{"formula": "the gas-phase dissociation BCl2(OSiMe3)⁻ → BCl(OSiMe3)⁻ (as loosely held pieces) + Cl", "xc": "ωB97M-V//ωB97X-D3(BJ)", "remark": "not checked against measurements; the ion is at best metastable; a dipole-bound anion wouldn't show in this basis", "energy of dissociation at 0 K [eV]": 3.57}
{"formula": "gas-phase elimination of atomic fluorine from GaFI⁺ yielding GaI⁺", "xc": "ωB97M-V//ωB97X-D3(BJ)", "remark": "not checked against measurements", "energy of dissociation at 0 K [eV]": 4.17}
{"formula": "gas-phase dissociation WCl5(SMe)⁺ (rearranged) → WCl5⁺ + SMe", "xc": "ωB97M-V//ωB97X-D3(BJ)", "remark": "not checked against measurements", "energy of dissociation at 0 K [eV]": 1.60}
{"formula": "gas-phase dissociation SnMe3(GeH3)⁺ → SnMe3 + GeH3⁺", "xc": "ωB97M-V//ωB97X-D3(BJ)", "remark": "not checked against measurements", "energy of dissociation at 0 K [eV]": 2.41}
{"formula": "the gas-phase dissociation ZnMe2(NCMe)⁺ → ZnMe(NCMe) + CH3⁺", "case": "NCMe: acetonitrile", "xc": "ωB97M-V//ωB97X-D3(BJ)", "remark": "not checked against measurements", "energy of dissociation at 0 K [eV]": 5.35}
{"formula": "gas-phase dissociation InMe2(OMe)⁻ → InMe2 + OCH3⁻", "xc": "ωB97M-V//ωB97X-D3(BJ)", "remark": "not checked against measurements", "energy of dissociation at 0 K [eV]": 2.38}
{"formula": "gas-phase dissociation Zn(NMe2)2⁻ → Zn(NMe2)⁻ + NMe2", "xc": "ωB97M-V//ωB97X-D3(BJ)", "remark": "not checked against measurements; the ion is at best metastable", "energy of dissociation at 0 K [eV]": 1.52}
{"formula": "gas-phase bond cleavage in C2H3⁻ yielding C2H2 + H⁻", "case": "parent molecule: vinyl radical", "xc": "ωB97M-V//ωB97X-D3(BJ)", "remark": "not checked against measurements", "energy of dissociation at 0 K [eV]": 1.47}
{"formula": "the gas-phase dissociation Ru(EtCp)(CO)2⁻ → Ru(EtCp)(CO)⁻ + CO", "xc": "ωB97M-V//ωB97X-D3(BJ)", "remark": "not checked against measurements", "energy of dissociation at 0 K [eV]": 2.74}
{"formula": "gas-phase dissociation InMe2(PH3)⁺ → InMe2⁺ + PH3", "xc": "ωB97M-V//ωB97X-D3(BJ)", "remark": "not checked against measurements", "energy of dissociation at 0 K [eV]": 0.78}
{"formula": "gas-phase dissociation GeCl3(OMe)⁺ → GeCl3⁺ + OCH3", "xc": "ωB97M-V//ωB97X-D3(BJ)", "remark": "not checked against measurements", "energy of dissociation at 0 K [eV]": 1.81}
{"formula": "the gas-phase dissociation InCl2(NMe3)⁻ → InCl(NMe3) + Cl⁻", "xc": "ωB97M-V//ωB97X-D3(BJ)", "remark": "not checked against measurements", "energy of dissociation at 0 K [eV]": 1.47}
{"formula": "the gas-phase dissociation MgH(iPr)⁺ → MgH⁺ + iPr", "xc": "ωB97M-V//ωB97X-D3(BJ)", "remark": "not checked against measurements", "energy of dissociation at 0 K [eV]": 1.53}
{"formula": "gas-phase dissociation SnHMe2⁻ → SnHMe⁻ + CH3", "xc": "ωB97M-V//ωB97X-D3(BJ)", "remark": "not checked against measurements", "energy of dissociation at 0 K [eV]": 2.42}
{"formula": "gas-phase dissociation dmp⁺ (rearranged) → CH2NMe2 + C2H4⁺", "case": "parent molecule: 3-dimethylaminopropyl radical", "xc": "ωB97M-V//ωB97X-D3(BJ)", "remark": "not checked against measurements", "energy of dissociation at 0 K [eV]": 5.89}
{"formula": "the gas-phase dissociation CrO2(OH)⁻ → CrO2 + OH⁻", "xc": "ωB97M-V//ωB97X-D3(BJ)", "remark": "not checked against measurements; the double hybrid and the other functionals disagree", "energy of dissociation at 0 K [eV]": 4.93}
{"formula": "gas-phase dissociation FeI2(CO)2⁺ (rearranged) → FeI2(CO)⁺ (rearranged) + CO", "xc": "ωB97M-V//ωB97X-D3(BJ)", "remark": "not checked against measurements; spin-contaminated", "energy of dissociation at 0 K [eV]": 0.88}
{"formula": "gas-phase dissociation ZnMe(NHtBu)⁻ → ZnMe + NHtBu⁻", "xc": "ωB97M-V//ωB97X-D3(BJ)", "remark": "not checked against measurements; the ion is at best metastable", "energy of dissociation at 0 K [eV]": 2.25}
{"formula": "gas-phase dissociation MoF5(SMe)⁻ → MoF5⁻ + SMe", "xc": "ωB97M-V//ωB97X-D3(BJ)", "remark": "not checked against measurements; far from the other functionals", "energy of dissociation at 0 K [eV]": 1.81}
{"formula": "gas-phase elimination of atomic fluorine from HOF⁺ yielding OH⁺", "xc": "ωB97M-V//ωB97X-D3(BJ)", "remark": "not checked against measurements", "energy of dissociation at 0 K [eV]": 2.49}
{"formula": "gas-phase dissociation RhCp(CO)(PMe3)⁺ → RhCp(CO)⁺ + PMe3", "xc": "ωB97M-V//ωB97X-D3(BJ)", "remark": "not checked against measurements", "energy of dissociation at 0 K [eV]": 2.92}
{"formula": "gas-phase dissociation SiCl2(OSiMe3)⁻ → SiCl2⁻ + OSiMe3", "xc": "ωB97M-V//ωB97X-D3(BJ)", "remark": "not checked against measurements", "energy of dissociation at 0 K [eV]": 5.31}
{"formula": "gas-phase dissociation GeH2(OMe)⁻ → GeH2 + OCH3⁻", "xc": "ωB97M-V//ωB97X-D3(BJ)", "remark": "not checked against measurements", "energy of dissociation at 0 K [eV]": 2.91}
{"formula": "the gas-phase dissociation CoCl2Br⁺ (rearranged) → CoClBr + Cl⁺", "xc": "ωB97M-V//ωB97X-D3(BJ)", "remark": "not checked against measurements", "energy of dissociation at 0 K [eV]": 4.56}